First-principles data

ScAlO3 perovskite(100) surface (space group Pnma), 10.4 Å film by mBEEF (remark: doubtful: it includes the strain energy of another functional's geometry) → surface energy σ 1.66 J/m²
tetragonal YRuZn2 (space group I4/mmm), Al_Zn, 1 in 16 by rev-vdW-DF2 → D(E) averaged from about 0.4 eV below to about 0.4 eV above EF 0.393 states/eV per atom
rhombohedral Ag3SbSe3 (space group R-3), Se_Sb^0, 28-atom cell, from the pure elements by HSE06 hybrid DFT (remark: doubtful: it includes the strain energy of another functional's geometry) → defect formation enthalpy ΔHf 2.32 eV
W3Mo5 (space group Pmm2), Cr substituting for Mo (site 4 of 5), 5% Cr by r2SCAN meta-GGA → D(E) averaged from about 0.4 eV below to about 0.4 eV above EF 0.533 states/eV per atom